Simulation summary

* R-3c α-Ga2O3 with 1.56% Si_Ga (Si concentration 6.5×10²⁰ cm⁻³), regularly spaced neutral dopants, constrained to the pristine r2SCAN cell: r²SCAN (remark: not checked against measurements) change from spin-orbit coupling in the Fermi level's depth in the band (undoped host with as many electrons in rigid bands) 0.000 eV